SrPtSn (space group P-62m)
functional: r²SCAN
average Sr Bader charge: 1.36 e
average Pt Bader charge: -1.43 e
average Sn Bader charge: 0.07 e

Y4PtZn2Al (space group R-3m)
functional: r²SCAN
average Y Bader charge: 1.53 e
average Pt Bader charge: -2.46 e
average Zn Bader charge: -1.15 e
average Al Bader charge: -1.37 e

La2MnNi9 (space group P4/mmm)
functional: r²SCAN
average La Bader charge: 1.07 e
average Mn Bader charge: 0.66 e
average Ni Bader charge: -0.31 e

Ca2Ni3RuP4 (space group P-4m2)
functional: r²SCAN
average Ca Bader charge: 1.38 e
average Ni Bader charge: -0.05 e
average Ru Bader charge: -0.18 e
average P Bader charge: -0.61 e

KMg4(PO4)3 (space group Pnnm)
functional: r²SCAN
average K Bader charge: 0.89 e
average Mg Bader charge: 1.78 e
average P Bader charge: 3.88 e
average O Bader charge: -1.64 e

C4H2CoN2O5S (space group P21)
functional: r2SCAN+rVV10
average Co Bader charge: 1.46 e
average C Bader charge: 1.17 e
average O Bader charge: -1.25 e
average N Bader charge: -1.36 e
average H Bader charge: 0.65 e
average S Bader charge: 1.51 e

LaB2C2 (space group P4/mbm)
functional: r²SCAN
average La Bader charge: 1.68 e
average B Bader charge: 1.71 e
average C Bader charge: -2.55 e

Y2InSn3 (space group Cmmm)
functional: r²SCAN
average Y Bader charge: 1.51 e
average In Bader charge: -0.31 e
average Sn Bader charge: -0.90 e

Sr2Rh4GaGe3 (space group P-4m2)
functional: r²SCAN
average Sr Bader charge: 1.39 e
average Rh Bader charge: -0.80 e
average Ga Bader charge: 0.35 e
average Ge Bader charge: 0.02 e

MgZn5 (space group P6/mmm)
functional: r²SCAN
average Mg Bader charge: 1.58 e
average Zn Bader charge: -0.32 e

Ca2GaBiAs (space group P21/m)
functional: r2SCAN+rVV10
average Ca Bader charge: 1.41 e
average Ga Bader charge: -0.22 e
average Bi Bader charge: -1.00 e
average As Bader charge: -1.61 e

LaCu6P2 (space group P4/mmm)
functional: r²SCAN
average La Bader charge: 1.61 e
average Cu Bader charge: 0.06 e
average P Bader charge: -0.98 e

Zr4NbRh3 (space group P4/mmm)
functional: r²SCAN
average Zr Bader charge: 1.35 e
average Nb Bader charge: -0.66 e
average Rh Bader charge: -1.58 e

Cu2In2Te3S (space group C2)
functional: r2SCAN+rVV10
average Cu Bader charge: 0.31 e
average In Bader charge: 0.91 e
average Te Bader charge: -0.51 e
average S Bader charge: -0.90 e

Mo4Fe3 (space group P6/mmm)
functional: r²SCAN
average Mo Bader charge: 0.18 e
average Fe Bader charge: -0.25 e

Ta4BC (space group P2/m)
functional: r²SCAN
average Ta Bader charge: 0.93 e
average B Bader charge: -1.76 e
average C Bader charge: -1.98 e